First-principles data

crystal, symmetry, theory, result
C4H10K2O12P4Zn2, P-1, r2SCAN+rVV10, m_e* at 21° from the (100) plane normal 0.60 m0; electron effective mass at 17° from [11−1] 0.77 m0; electron effective mass at 14° from [011] 0.84 m0
Na3Er3TeS8, R-3m, r2SCAN, in-plane electron effective mass m*_ab 0.38 m0; m_e*[001] 1.1 m0
Ca2TiO4, No. 70, r2SCAN, electron effective mass along [100] 0.64 m0; m_e* along b 0.68 m0; m_e*[001] 0.86 m0
Ba3Sr3As4P2, No. 189, r2SCAN+rVV10, in-plane electron effective mass m*_ab 0.93 m0; m_e*[001] 0.087 m0
C5H10BrN3O, No. 2, r2SCAN+rVV10, conduction-band effective mass 9° off the ac-plane normal 1.5 m0; electron effective mass at 8° from [101] 2.0 m0; electron effective mass at 4° from [10−1] 45 m0
NaLiNb2O4, No. 164, r2SCAN, in-plane electron effective mass m*_ab 2.3 m0; m_e*[001] 2.4 m0
Na7Al3O8, No. 2, r2SCAN, conduction-band effective mass 23° off the ac-plane normal 0.43 m0; electron effective mass at 9° from [011] 0.44 m0; effective electron mass at 9° to the a direction 0.46 m0
Rb2AgMgCl5, Cmc21, r2SCAN+rVV10, electron effective mass along [100] 0.46 m0; m_e*[001] 0.47 m0; m_e* along b 0.57 m0
Rb3LiTi7O16, P1, r2SCAN, conduction-band effective mass along the [110] axis 1.0 m0; conduction-band effective mass along the [1−10] axis 6.5 m0
KBiPo2, No. 166, r2SCAN+rVV10, in-plane electron effective mass m*_ab 0.072 m0; m_e*[001] 0.59 m0
PmGdO2I2, No. 99, r2SCAN+rVV10, m_e*[001] 39 m0
RbSbSiS4, P21/m, r2SCAN+rVV10, electron effective mass along [100] 0.32 m0; m_e* along b 0.64 m0; effective mass of electrons along the ab-plane normal 4.2 m0
CsSb, P212121, r2SCAN+rVV10, electron effective mass along [100] 0.27 m0; m_e*[001] 0.65 m0; m_e* along b 1.1 m0
ordered Bi2Se2.5S0.5, No. 12, r2SCAN+rVV10, m_e* along b 0.14 m0; electron effective mass in a direction tilted 2 degrees from the c axis 0.20 m0; m_e* at 2° from the (100) plane normal 0.68 m0
Li2PbPdCl8, P-1, r2SCAN+rVV10, electron effective mass in a direction tilted 7 degrees from the c axis 0.48 m0; effective electron mass at 26° to the a direction 2.0 m0; electron effective mass at 22° from [1−10] 4.9 m0
TlNiIrCl6, No. 149, r2SCAN+U+rVV10, in-plane electron effective mass m*_ab 9.0 m0; m_e*[001] 5.2 m0